Simulation summary

formula  symmetry  case  functional  remark  defect formation energy E^f for a mid-gap Fermi level [eV]  lowest-formation-energy charge state at midgap [e]
GaAl3P4  P-43m  Ir on Ga's site, an ordered alloy, with the pure elements as reservoirs  rev-vdW-DF2 with HSE06 band edges  not checked against measurements  2.41  0.00
Al8SbAs7  F-43m, no. 216  point defect P(As), an ordered alloy, on the 24g site with 4 Al neighbours at a mean 2.47 Å, with the pure elements as reservoirs  r2SCAN with HSE06 band edges  not checked against measurements  -0.16  0.00